First-principles data

* isolated In atom on suspended defect-free single-layer h-BN, strained 6% biaxially in tension: rev-vdW-DF2 on r²SCAN+rVV10 geometries (remark: not checked against measurements) through-sheet diffusion barrier from where the atom lands 6.76 eV
* single F atom on free-standing monolayer 1H-MoS2 with two S vacancies, one per face, as close together as possible: rev-vdW-DF2 on r²SCAN+rVV10 geometries (remark: r2SCAN+rVV10 missed the one such barrier measured; bonds of the sheet break open; only between two bound sites, not for getting free; leaving the opening costs more; partly strain, at r2SCAN+rVV10's lattice constant) permeation barrier across the sheet relative to the landing site 2.39 eV
* lone vanadium adatom on suspended monolayer 1H-MoSe2 with one Mo vacancy and its entire first Se coordination shell of six atoms also vacant: rev-vdW-DF2 on r²SCAN+rVV10 geometries (remark: not checked against measurements; the top is a crossing of two electronic states; the empty opening is metastable; a trap on the path costs more to leave; leaving the opening costs more; this method shows no barrier at that structure) through-sheet diffusion barrier from where the atom lands -0.06 eV
* single Ga atom on free-standing monolayer 1H-MoSe2 with a V_MoSe3 vacancy complex (one Mo and three neighbouring Se, cut from the upper face): RPBE on r²SCAN+rVV10 geometries (remark: not checked against measurements; a trap on the path costs more to leave; from below, a trap on the path costs more to leave; leaving the opening costs more) permeation barrier through the sheet from the upper side, relative to the adsorption site where the atom lands 0.20 eV, ΔE‡ for upward passage through the sheet, relative to the landing site on the lower face 0.11 eV
* one Sc atom on suspended single-layer 1H-WSe2 with one O substituting for Se on the upper side: rev-vdW-DF2 on r²SCAN+rVV10 geometries (remark: not checked against measurements) permeation barrier through the sheet from the upper side, relative to the adsorption site where the atom lands 3.08 eV, ΔE‡ for upward passage through the sheet, relative to the landing site on the lower face 1.55 eV
* one Ga atom on free-standing monolayer InSe with one Se vacancy in the upper face: rev-vdW-DF2 on r²SCAN+rVV10 geometries (remark: not checked against measurements; a trap on the path costs more to leave) permeation barrier through the sheet from the upper side, relative to the adsorption site where the atom lands 1.47 eV, ΔE‡ for upward passage through the sheet, relative to the landing site on the lower face 1.58 eV
* single Cl atom on free-standing monolayer 1H-MoS2 with two S vacancies, one per face, as close together as possible: r²SCAN+rVV10 (remark: r2SCAN+rVV10 missed the one such barrier measured; bonds of the sheet break open) permeation barrier across the sheet relative to the landing site 3.31 eV, transition-state energy ETS for penetration (isolated-atom reference) -0.44 eV, energy of the penetration transition state referenced to ½ Cl2 0.85 eV, ΔETS (permeation, pristine-sheet adatom reference) 0.39 eV
* Sr single atom + 2 V_Se2 (adjacent columns) in free-standing 1H-MoSe2 monolayer: rev-vdW-DF2 on r²SCAN+rVV10 geometries (remark: not checked against measurements; leaving the opening costs more) through-sheet diffusion barrier from where the atom lands 0.88 eV
* one Zr adatom on free-standing monolayer h-BN with a four-atom hole (one N and its three neighbours) whose 6 rim atoms each carry one H: HSE06+rVV10 on r²SCAN+rVV10 geometries (remark: not checked against measurements; assumes that the spin changes freely) through-sheet diffusion barrier from where the atom lands 1.12 eV
* one Li atom on free-standing pristine monolayer 1H-WSe2, at 6% biaxial tension: RPBE on r²SCAN+rVV10 geometries (remark: not checked against measurements) through-sheet diffusion barrier from where the atom lands 2.25 eV
* one Ti atom on defect-free freestanding single-layer 1T-PtS2: r²SCAN+rVV10 (remark: not checked against measurements; may not be converged; a trap on the path costs more to leave) through-sheet diffusion barrier from where the atom lands 0.40 eV
* one Pb atom on suspended single-layer 1H-WSe2 with a pair of neighbouring V_Se in the upper face: RPBE on r²SCAN+rVV10 geometries (remark: not checked against measurements) permeation barrier through the sheet from the upper side, relative to the adsorption site where the atom lands 5.71 eV, ΔE‡ for upward passage through the sheet, relative to the landing site on the lower face 3.92 eV
* Sc adatom on a free-standing 1T-HfS2 monolayer with a nearest-neighbour S divacancy across the layer, one vacancy in the top and one in the bottom face: rev-vdW-DF2 on r²SCAN+rVV10 geometries (remark: not checked against measurements) through-sheet diffusion barrier from where the atom lands 1.58 eV
* Ga adatom on suspended single-layer 1H-MoS2 with a single Re_Mo substitution: HSE06+rVV10 on r²SCAN+rVV10 geometries (remark: not checked against measurements) through-sheet diffusion barrier from where the atom lands 3.89 eV
* one O atom on free-standing graphene with a single C vacancy whose 3 rim atoms are replaced by N: rev-vdW-DF2 on r²SCAN+rVV10 geometries (remark: r2SCAN+rVV10 missed the one such barrier measured; bonds of the sheet break open; partly strain, at r2SCAN+rVV10's lattice constant) permeation barrier across the sheet relative to the landing site 2.43 eV, transition-state energy ETS for penetration (isolated-atom reference) -0.86 eV, energy of the penetration transition state referenced to ½ O2 2.20 eV, ΔETS (permeation, pristine-sheet adatom reference) 1.32 eV
* lone cesium adatom on suspended monolayer 1H-MoSe2 with one Mo vacancy and its entire first Se coordination shell of six atoms also vacant: r²SCAN+rVV10 (remark: not checked against measurements; the empty opening is metastable; leaving the opening costs more) through-sheet diffusion barrier from where the atom lands 1.30 eV